Computed values

With r²SCAN, we obtain for Na₃KC₄N₄ (space group Pm, monoclinic) an average electronic part of the relative permittivity of 1.630 and an orientationally averaged refractive index in the long-wavelength limit of 1.277.

Calculations on Cs2PdO2 (space group Cmc21) with GGA-PBEsol (remark: doubtful) yield an average electronic part of the relative permittivity of 5.583 and an orientationally averaged refractive index in the long-wavelength limit of 2.363.

Calculations on CaSr₂BaSe₄ (space group P2/m, monoclinic) with SG4 yield an average electronic part of the relative permittivity of 5.551 and an orientationally averaged refractive index in the long-wavelength limit of 2.356.

With GGA-PBEsol, we obtain for Sn₂HfBa₃O₉ (space group P3̄m1, trigonal) an average electronic part of the relative permittivity of 4.617, an orientationally averaged refractive index in the long-wavelength limit of 2.149 and a birefringence (ne − no) of -0.002.